{"formula": "Ba2Cu2FeO6", "sg": "C2/m", "xc": "r2SCAN+U", "modulus of the copper nuclear quadrupole coupling e²Qq/h [MHz]": 20.9, "highest pure quadrupole resonance frequency of copper [MHz]": 12.0, "electric field gradient V_zz at Fe [×10²¹ V/m²]": -1.32, "electric field gradient asymmetry η at the iron nucleus": 0.24}
{"formula": "Mn5Sb(PO4)6", "sg": "P1", "xc": "DFT-HSE06", "magnitude of the largest Mn magnetic moment within atomic spheres [μB]": 4.27}
{"formula": "As1 La2 Se1", "sg": "I41/amd, tetragonal", "xc": "r2SCAN+rVV10", "modulus of the arsenic nuclear quadrupole coupling e²Qq/h [MHz]": 12.8, "highest pure quadrupole resonance frequency of arsenic [MHz]": 6.38, "electric field gradient V_zz at Se [×10²¹ V/m²]": 1.47, "electric field gradient asymmetry η at the selenium nucleus": 0.00}
{"formula": "BaBi15Ti12O48 (barium bismuth titanium oxide)", "sg": "P1, triclinic", "xc": "DFT-r2SCAN", "energy above the hull (EAH) [meV per atom]": 11, "E_coh per atom [eV atom⁻¹]": 5.34, "crystallographic density D_x [g cm⁻³]": 7.76, "E_form (SOC) [eV atom⁻¹]": -2.230}
{"formula": "ZnIn2Te2S2", "sg": "P1", "xc": "r2SCAN+rVV10", "avg. Bader vol. (Zn) [Å^3]": 15.2, "avg. Bader vol. (In) [Å^3]": 21.4, "avg. Bader vol. (Te) [Å^3]": 40.2, "avg. Bader vol. (S) [Å^3]": 30.4}
{"formula": "Nb2Pd9Zn intermetallic", "sg": "P4/mmm, tetragonal", "xc": "DFT-r2SCAN", "Fermi-level DOS projected onto Nb 4d orbitals (per eV per Nb atom)": 0.79, "Fermi-level DOS projected onto Pd 4d orbitals (per eV per Pd atom)": 0.078, "Fermi-level DOS projected onto Zn 3d orbitals (per eV per Zn atom)": 0.001}
{"formula": "LuU4O4S5", "sg": "I4/mmm", "xc": "DFT-r2SCAN", "avg. Bader vol. (Lu) [Å^3]": 13.8, "avg. Bader vol. (U) [Å^3]": 17.5, "avg. Bader vol. (O) [Å^3]": 10.7, "avg. Bader vol. (S) [Å^3]": 25.2}
{"formula": "C13H12CrO5", "sg": "P-1, triclinic", "xc": "r2SCAN+rVV10", "average partial charge on chromium by Bader partitioning [e]": 1.19, "average partial charge on hydrogen by Bader partitioning [e]": 0.08, "average partial charge on carbon by Bader partitioning [e]": 0.29, "average partial charge on oxygen by Bader partitioning [e]": -1.18}
{"formula": "EuAu2(SO4)4", "sg": "C2/m", "xc": "DFT-r2SCAN", "DOS at E_F [per eV per atom]": 0.31}
{"formula": "La3RhSn2 intermetallic", "sg": "Pnma, orthorhombic", "xc": "DFT-r2SCAN", "product of resistivity and electron mean free path along the least favourable axis [×10⁻¹⁶ Ω m²]": 444}
{"formula": "AcThTe6", "sg": "Amm2", "xc": "r2SCAN+rVV10", "Ac 6d electron count per atom (filled states)": 2.1, "Ac 5f electron count per atom (filled states)": 0.5, "band center ε_5f − E_F of occupied Ac states [eV]": -3.72, "Th 6d electron count per atom (filled states)": 2.5, "Th 5f electron count per atom (filled states)": 0.6, "band center ε_5f − E_F of occupied Th states [eV]": -2.15}
{"formula": "Sc2MnGe2 (scandium manganese germanide)", "sg": "P4/mbm, tetragonal", "xc": "DFT-r2SCAN", "modulus of the manganese nuclear quadrupole coupling e²Qq/h [MHz]": 28.2, "highest pure quadrupole resonance frequency of manganese [MHz]": 8.45, "electric field gradient V_zz at Ge [×10²¹ V/m²]": 8.81, "electric field gradient asymmetry η at the germanium nucleus": 0.78, "modulus of the germanium nuclear quadrupole coupling e²Qq/h [MHz]": 41.7, "highest pure quadrupole resonance frequency of germanium [MHz]": 6.60}
{"formula": "Sc6RuSn2 intermetallic", "sg": "P-62m, hexagonal", "xc": "DFT-r2SCAN", "ε′(633 nm)": 5.4, "imaginary part of the dielectric function at 633 nm": 14}
{"formula": "CdTeAt", "sg": "C2/m", "xc": "DFT-HSE06", "calculated band-gap energy [eV]": 1.53}
{"formula": "Ir5ZnGa4 intermetallic", "sg": "P4/mmm, tetragonal", "xc": "DFT-r2SCAN", "average partial charge on iridium by Bader partitioning [e]": -0.85, "average partial charge on zinc by Bader partitioning [e]": 0.64, "average partial charge on gallium by Bader partitioning [e]": 0.90}
{"formula": "HfIrPd2 intermetallic", "sg": "P4/mmm, tetragonal", "xc": "DFT-r2SCAN", "Hf 5d electron count per atom (filled states)": 2.9, "band center ε_5d − E_F of occupied Hf states [eV]": -3.15, "Ir 5d electron count per atom (filled states)": 8.1, "band center ε_5d − E_F of occupied Ir states [eV]": -2.50, "Pd 4d electron count per atom (filled states)": 9.2, "band center ε_4d − E_F of occupied Pd states [eV]": -3.32}
{"formula": "Hf3CoPd2Zn3 intermetallic", "sg": "P-62m, hexagonal", "xc": "DFT-r2SCAN", "modulus of the cobalt nuclear quadrupole coupling e²Qq/h [MHz]": 22.1, "highest pure quadrupole resonance frequency of cobalt [MHz]": 4.73, "electric field gradient V_zz at Pd [×10²¹ V/m²]": 0.22, "electric field gradient asymmetry η at the palladium nucleus": 0.00, "modulus of the palladium nuclear quadrupole coupling e²Qq/h [MHz]": 3.47, "highest pure quadrupole resonance frequency of palladium [MHz]": 1.04}
{"formula": "BaPuO4 (barium plutonium oxide)", "sg": "Pbcm, orthorhombic", "xc": "r2SCAN+U", "energy above the hull (EAH) [meV per atom]": 0.0, "crystallographic density D_x [g cm⁻³]": 7.77}
{"formula": "TiNiIrZn intermetallic", "sg": "F-43m, cubic", "xc": "DFT-r2SCAN", "imaginary part of the interband dielectric function at 3 eV": 22, "imaginary part of the interband dielectric function at 5 eV": 9.4}
{"formula": "Ba5Ga5Sb (barium gallium antimonide)", "sg": "P-6m2, hexagonal", "xc": "DFT-r2SCAN", "ΔE_f [eV atom⁻¹]": -0.70}
{"formula": "Tl3CuCd2F9 (thallium copper cadmium fluoride)", "sg": "C2/m, monoclinic", "xc": "DFT-r2SCAN", "ΔE_f [eV atom⁻¹]": -2.13}
{"formula": "BaWN3 (barium tungsten nitride)", "sg": "P21/c, monoclinic", "xc": "DFT-r2SCAN", "volume per atom [Å³ per atom]": 16.8}
{"formula": "MgPd14Ag intermetallic", "sg": "Amm2, orthorhombic", "xc": "DFT-r2SCAN", "plasma frequency ω_p [eV]": 4.68, "v_F,rms [×10⁵ m/s]": 3.54, "bulk resistivity × electron mean free path [×10⁻¹⁶ Ω m²]": 9.80, "lowest Drude plasma frequency [eV]": 3.90, "ω_p,max [eV]": 5.20, "ρ × λ (best axis) [×10⁻¹⁶ Ω m²]": 8.11}
{"formula": "Y3Pd2Ga intermetallic", "sg": "P4/mmm, tetragonal", "xc": "DFT-r2SCAN", "single-crystal elastic constant C11 [GPa]": 132, "single-crystal elastic constant C12 [GPa]": 60.8, "single-crystal elastic constant C13 [GPa]": 66.7, "single-crystal elastic constant C33 [GPa]": 120, "single-crystal elastic constant C44 [GPa]": 34.2, "single-crystal elastic constant C66 [GPa]": 39.5}